{"formula": "a-Ba0.4B0.34Si0.26O1.43", "xc": "r²SCAN+rVV10", "remark": "a learned potential made the glass", "harmonic c_V at 500 K [kJ/(kg K)]": 0.556, "harmonic c_V at 600 K [kJ/(kg K)]": 0.585}
{"formula": "a-Ge18Sb19Se45Te18", "xc": "r²SCAN+rVV10", "remark": "a learned potential made the glass", "ρ [g cm⁻³]": 4.97}
{"formula": "a-Y0.81Al0.19O1.5", "xc": "r²SCAN+rVV10", "remark": "a learned potential made the glass", "Cahill–Pohl κ_min at 300 K [W/mK]": 1.0, "glass-limit thermal conductivity from Cahill's formula for T ≫ Θ_D [W/mK]": 1.1, "speed of sound (longitudinal) [km/s]": 5.87, "shear-wave velocity V_S [km/s]": 3.02}
{"formula": "a-Ga12Si18Te70", "xc": "r²SCAN+D3", "remark": "a learned potential made the glass", "ΔE_form [eV/atom]": -0.063}
{"formula": "a-(SiO2)0.667(PbO)0.333", "xc": "r²SCAN+rVV10", "remark": "a learned potential made the glass; this method failed its lab check; its conductivities tend to be low", "thermal conductivity (Allen-Feldman, 300 K) [W/mK]": 0.519, "thermal diffusivity at 300 K [mm²/s]": 0.299}
{"formula": "a-Zr0.86Sc0.14O1.93", "xc": "r²SCAN with HSE06's shift", "remark": "a learned potential made the glass", "computed E_g (Tauc) [eV]": 5.076, "refractive index (633 nm)": 2.200}
{"formula": "a-Ti0.6Nb0.26Hf0.14O2.13", "xc": "r²SCAN+rVV10", "remark": "a learned potential made the glass", "harmonic c_V at 500 K [kJ/(kg K)]": 0.611, "harmonic c_V at 600 K [kJ/(kg K)]": 0.634}
{"formula": "a-Nb0.73Bi0.27O2.23", "xc": "r²SCAN+rVV10", "remark": "a learned potential made the glass", "harmonic c_V at 100 K [kJ/(kg K)]": 0.174, "harmonic c_V at 150 K [kJ/(kg K)]": 0.251, "harmonic c_V at 200 K [kJ/(kg K)]": 0.309, "harmonic c_V at 250 K [kJ/(kg K)]": 0.352, "harmonic c_V at 300 K [kJ/(kg K)]": 0.384, "harmonic c_V at 400 K [kJ/(kg K)]": 0.425}
{"formula": "a-Si0.67C0.33 (mass density 2.599 g cm⁻³)", "xc": "r²SCAN+rVV10", "remark": "a learned potential made the glass; this method failed its lab check; its conductivities tend to be low", "thermal conductivity (Allen-Feldman, 300 K) [W/mK]": 0.903, "thermal diffusivity at 300 K [mm²/s]": 0.466}
{"formula": "a-Si0.4N0.4O0.2", "case": "carbon-for-oxygen substitution (CO), site-averaged", "xc": "HSE06 hybrid DFT", "remark": "this method missed its lab check in oxides; a learned potential made the glass; only 3 of 6 sites gave a value", "vertical trap level above the valence band edge for q = 0 → +1 [eV]": 0.33, "vertical (Franck–Condon) 0 → +1 transition level below the CBM [eV]": 4.34}
{"formula": "amorphous Zn74Mg15Ge11 oxide", "xc": "r²SCAN+rVV10", "remark": "a learned potential made the glass; this method failed its lab check; its conductivities tend to be low", "κ_AF(600 K) [W/mK]": 0.835}
{"formula": "a-Si–Mg–Y–O (26.2 at.% Si, 5.4 at.% Mg, 4.3 at.% Y and 64.2 at.% O)", "xc": "r²SCAN+rVV10", "remark": "a learned potential made the glass; this method failed its lab check; its conductivities tend to be low", "κ_AF(600 K) [W/mK]": 1.04}